First-principles data

Q: What does PET-OMAD-S (machine-learned potential) give for Sr6Zn5Al [Cmmm]?
A: The shear modulus (Hill average) is 20.33 GPa, the Young's modulus (Hill average) is 49.52 GPa, the Poisson's ratio (Hill average) is 0.218, the longitudinal speed of sound in a polycrystal is 3.618 km/s, the transverse speed of sound in a polycrystal is 2.172 km/s and the elastic Debye temperature is 234.9 K.